Compound; Space group; Case; Method; Computed Eg [eV]
Mo5Al; Cmmm, #65; same cell size and shape as Nb5Al; optB88-vdW; 0.00